Task: estimate the MN15-L result for In substituting for Al (next to 2 P and 2 Sb) in Ga4Al2P3Sb3 (Cm) (1 in 6).
Answer: theoretical widest gap near the Fermi level 1.040 eV and theoretical gap between filled and empty levels 1.040 eV

Task: estimate the GGA-PBEsol result for cubic ScAgZn2 (110) (Fm-3m) (18.0 Å film).
Answer: density of states within about 0.2 eV of the Fermi level 0.394 states/eV per atom

Task: estimate the DFT-LDA result for a two-dimensional (2D) nanosheet of monoclinic TiSbSe4 (C2/m) (1 layer).
Answer: work function 5.62 eV

Q: What does PET-OMat-S+D3(BJ) (machine-learned potential) give for monoclinic MgAlSbTe (Cm)?
A: The volume is 31.0 Å³ per atom.

Q: What does HSE06@PBE give for the (010) surface of KCNSe (Pbcm) (13.4 Å film)?
A: The theoretical band gap is 4.65 eV.

Task: estimate the MS1 result for a neutral Sb monovacancy (3-fold site) in trigonal InSb2Se3 (P-3m1) (48-atom cell, from the pure elements) (remark: doubtful: it includes the strain energy of another functional's geometry).
Answer: formation energy 1.41 eV

Task: estimate the GGA-PBEsol result for a neutral Te interstitial in monoclinic Li2YBiTe4 (P2/m) (32-atom cell, from the pure elements).
Answer: formation energy 1.79 eV

Task: estimate the optB86b-vdW result for cubic Mg4Hf4CuAg3Zn4 (P-43m) (remark: doubtful: it includes the strain energy of another functional's geometry).
Answer: formation energy -0.14 eV per atom

Task: estimate the r2SCAN meta-GGA result for a neutral Mo vacancy in CaMo2O4 (Cmcm) (42-atom cell).
Answer: density of states within about 0.4 eV of the Fermi level 0.357 states/eV per atom

Q: What does HISS+SOC give for the (110) surface of Cs2SiH6 (Fm-3m) (11.8 Å film)?
A: The electron affinity is 1.57 eV.

Task: estimate the PET-MAD-S 1.6 (machine-learned potential) result for Zn at the Au position in monoclinic PdAu (C2/m) (1 in 18).
Answer: substitution energy -1.10 eV

Q: What does HSE06 hybrid DFT give for a (101) film of TaCu (about 10 Å thick ({221} on the underlying cubic axes))?
A: The work function is 4.52 eV.

Task: estimate the DFT-LDA result for a neutral Y-on-Ga antisite (site 1 of 3) in MgY4Ga3 (P4/mmm) (32-atom cell, from the pure elements) (remark: doubtful: it includes the strain energy of another functional's geometry).
Answer: formation energy 2.03 eV

Q: What does GGA-PBEsol give for V substituting for Cr in Ta3CrC4 (P4/mmm) (1 in 4)?
A: The substitution energy is -1.32 eV.

Q: What does HSE06 hybrid DFT give for a (010) slab of AgCo2NiF8 (about 10 Å thick (on the ordered crystal's own axes), with Br for the outermost F)?
A: The density of states within about 0.2 eV of the Fermi level is 0.245 states/eV per atom, the spin polarisation near the Fermi level is -80.50 % and the largest spin moment on one atom is 3.010 μB.

Task: estimate the GGA-PBEsol result for Fe at the Pt position in triclinic Ca3PtZn3 (P-1) (1 in 4).
Answer: substitution energy 2.98 eV

Q: What does SCAN give for monoclinic Sc2TaNbO8 (P2)?
A: The mean electron effective mass is 1.97 electron masses.

Q: What does vdW-DF3-opt2 give for the (001) surface of PtO2 (Pa-3) (9.8 Å film) (remark: doubtful: it includes the strain energy of another functional's geometry)?
A: The surface energy is 1.74 J/m².

Task: estimate the r2SCAN meta-GGA result for Cd substituting for Nb in LiNbO2 (P63/mmc) (1 in 8).
Answer: substitution energy 6.17 eV

Task: estimate the DD-r²SCANH result for Ge at the N position (site 2 of 2) in anti-bixbyite Mg3N2 (1 in 16).
Answer: theoretical gap between filled and empty levels 1.582 eV, net spin moment of the cell 1 μB and largest spin moment on one atom 0.272 μB

Task: estimate the GGA-PBEsol result for a neutral Pd monovacancy (site 5 of 5) in tetragonal ScPd14Zn (P4/mmm) (32-atom cell).
Answer: density of states within about 0.4 eV of the Fermi level 1.088 states/eV per atom

Q: What does GGA-PBEsol give for Y4InSnC2 (P-6m2)?
A: The density of states within about 0.4 eV of the Fermi level is 0.580 states/eV per atom.

Q: What does HSE06 hybrid DFT give for orthorhombic NbVMo3 (001) (Cmcm) (4.4 Å film)?
A: The density of states within about 0.2 eV of the Fermi level is 0.699 states/eV per atom.

Task: estimate the GGA-PBEsol result for orthorhombic LaSO (110) (Cmce) (5.4 Å film).
Answer: surface energy 0.96 J/m²

Q: What does GGA-PBEsol give for the (101) surface of Mg5Y (P4/mmm) (16.7 Å film)?
A: The work function is 3.62 eV.

Q: What does r2SCAN meta-GGA give for a substitutional Re impurity (site 2 of 3) in open-framework Si (Si24) (1 in 36)?
A: The net spin moment of the cell is 1 μB and the largest spin moment on one atom is 0.622 μB.

Q: What does TM give for tetragonal Pd5Ag4 (I4/mmm)?
A: The density of states within about 0.4 eV of the Fermi level is 0.702 states/eV per atom.

Task: estimate the GGA-PBEsol result for a neutral Pd vacancy (site 1 of 5) in NbPd14Au (P4/mmm) (32-atom cell, from the pure elements).
Answer: formation energy 1.77 eV

Task: estimate the HSE06 hybrid DFT result for the (110) surface of ScHfGe4 (Amm2) (8.0 Å film).
Answer: theoretical band gap 0.00 eV

Q: What does HSE06 hybrid DFT give for Cs2KMoCl6 (Fm-3m)?
A: The net magnetic moment is 0.30 μB per atom.

Q: What does r2SCAN meta-GGA give for C at the N position (next to 4 Sc and 2 Ti) in triclinic Sc2Ti2N3 (P-1) (1 in 15)?
A: The lattice constant a is 3.135 Å, the lattice constant b is 5.293 Å, the lattice constant c is 5.504 Å, the mean distance from the doped site to its 6 nearest neighbours is 2.198 Å and the change in volume per atom is 0.763 %.

Task: estimate the MACE-MPA-0 (machine-learned potential) result for a neutral Mo-on-Re antisite (site 2 of 2) in a sheet of MoReS4 (36-atom cell, from the pure elements).
Answer: formation energy -1.16 eV